Calculated properties

| Formula | Case | Theory | Remark | Shortest Si-N bond length at the antisite atom [Å] | d_min(Si-Si) from the antisite atom [Å] | Voronoi polyhedron volume, Si antisite [Å³] |
|---|---|---|---|---|---|---|
| Si substituting for Co at the coincidence interface of Si-terminated CoSi2(111) with N-terminated wurtzite AlN(000-1) | most stable site, one antisite atom per 1.10 nm², matched at 9:13 surface cells, rotated by 13.9°, AlN strained by 0.7% and 0.7% | r2SCAN | an idealized interface, with no sites tried inside the AlN | 1.83 | 2.26 | 13.5 |